At the HSE06 level, missing O atom near the interface of amorphous Al2O3 with amorphous SiO2 (0.5 Å into the amorphous Al2O3 from interface 2, at a site bonded to 3 Al) (remark: one site in one model; a metastable level; includes a wider rearrangement of the stack; not converged with the cell's size; a lower structure may be missing; this method missed its lab check) shows a thermodynamic charge-state transition energy (+2/+1) measured from the valence band top of amorphous Al2O3 of 3.93 eV, a CTL (+2/+1) depth below the a-Al2O3 CBM of 1.51 eV, a thermodynamic charge-state transition energy (+2/+1) measured from the valence band top of amorphous SiO2 of 4.41 eV and a CTL (+2/+1) depth below the a-SiO2 CBM of 3.06 eV.